| compound | space group | system | functional | remark | theoretical widest band gap in the vicinity of the Fermi level [eV] | theoretical energy gap between occupied and unoccupied states [eV] |
|---|---|---|---|---|---|---|
| trirutile Ta2VO6 | - | titanium substitutional on tantalum, 1 out of 8 | r²SCAN | not the ground state | 0.246 | 0.000 |
| In3Ga3PAs5 | Cm | Zn substituting for Ga (site 2 of 3), 1 in 9 | HSE | - | 0.724 | 0.000 |